Calculated properties

Compound & Symmetry & Case & Functional & Remark & Result \\
\hline
pyrite-type palladium diarsenide & - & - & DFT-PBE & - & DOS within ~0.4 eV of EF 0.276 states/eV per atom \\
ZrTa4C5 & C2/m & Mo substituting for Ta (site 2 of 2), 1 in 12 & optB86b-vdW & - & DOS within ~0.4 eV of EF 0.288 states/eV per atom \\
ordered Sn0.3Si0.7 & R3m & - & rVV10 & - & DOS within ~0.4 eV of EF 0.075 states/eV per atom \\
TiMoS4 & P-6m2 & scandium at the molybdenum position, substituted fraction x = 1/4 & GFN1-xTB (tight binding) & doubtful: it relaxed to a cell whose proportions differ from the given one's by over 8% & DOS within ~0.4 eV of EF 0.726 states/eV per atom \\
cadmium oxide (CdO) & P42/mmc & - & PBE+U & - & DOS within ~0.4 eV of EF 0.112 states/eV per atom \\
Hf3TaTi4Si8 & Pm & aluminum at the silicon position (site 8 of 8), doped with 12.5% aluminum & PW91 & - & DOS within ~0.4 eV of EF 0.392 states/eV per atom \\
ordered PbSi1.5Ge2.5 & I-4m2 & phosphorus at the germanium position (site 1 of 3), doped with 10% phosphorus & DFT-PBE & - & DOS within ~0.4 eV of EF 0.189 states/eV per atom \\
PtNi3Al4 & P4/mmm & silver at the nickel position (site 2 of 2), doped with 16.7% silver & WC & - & DOS within ~0.4 eV of EF 0.372 states/eV per atom \\
Cu7AuAg4Sn4 & P-43m & - & DFT-r2SCAN & - & DOS within ~0.4 eV of EF 0.215 states/eV per atom \\
BaPtSb & P-6m2 & - & LDA+SOC & doubtful & DOS within ~0.4 eV of EF 0.591 states/eV per atom \\
iron indium sulfide (FeIn2S4) & I41/amd & phosphorus at the sulfur position, substituted fraction x = 1/16 & DFT-PBEsol & - & DOS within ~0.4 eV of EF 0.418 states/eV per atom; spin polarisation in the vicinity of the Fermi level -60.69 %; total spin magnetic moment of the cell 16.62 μ_B; maximum atom-resolved spin moment 3.115 μ_B \\
CSi5 & P-6m2 & neutral missing carbon atom, 36-atom simulation cell & DFT-PBEsol & doubtful: a label or description may not fit the structure that was computed & DOS within ~0.4 eV of EF 0.225 states/eV per atom \\
MoFeP & Pnma & - & DFT-PBE & - & DOS within ~0.4 eV of EF 0.832 states/eV per atom \\
CoNi3Si8 & Pm-3m & neutral missing silicon atom, 24-atom simulation cell & DFT (LDA) & - & DOS within ~0.4 eV of EF 0.282 states/eV per atom \\
Ta3Nb2WC6 & P-62m & - & DFT-PBE & - & DOS within ~0.4 eV of EF 0.698 states/eV per atom \\
ordered InP0.5Sb0.5 & R3m & tin at the indium position (next to 1 P and 3 Sb), doped with 12.5% tin & DFT-PBE & - & DOS within ~0.4 eV of EF 0.165 states/eV per atom \\
ordered HgS0.5Te0.5 & R3m & gold at the mercury position (next to 3 S and 1 Te), substituted fraction x = 1/14 & PBE+D3(BJ) & - & DOS within ~0.4 eV of EF 0.158 states/eV per atom \\
InAlCO & P3m1 & - & DFT (LDA) & doubtful & DOS within ~0.4 eV of EF 0.114 states/eV per atom \\
Al5BN4P2 & P3m1 & - & DFT (LDA) & - & DOS within ~0.4 eV of EF 0.117 states/eV per atom \\
Ti3HfCN3 & P4/mmm & neutral missing nitrogen atom (next to 6 Ti), 32-atom simulation cell & DFT-PBE & - & DOS within ~0.4 eV of EF 0.349 states/eV per atom \\
CaPd5 & P6/mmm & +1.6% biaxial strain in the (0001) plane & DFT-PBE & - & DOS within ~0.4 eV of EF 0.833 states/eV per atom \\
La2NiSi3 & P-6m2 & neutral H interstitial, 24-atom cell & DFT (LDA) & - & DOS within ~0.4 eV of EF 0.655 states/eV per atom \\
BaPd2BiAs & P4mm & - & TPSS & - & DOS within ~0.4 eV of EF 0.588 states/eV per atom \\
ordered PtS0.5Se1.5 & Pm & antimony at the platinum position (next to 2 S and 4 Se), doped with 12.5% antimony & DFT (LDA) & doubtful: it relaxed to a cell whose proportions differ from the given one's by over 8% & DOS within ~0.4 eV of EF 0.305 states/eV per atom \\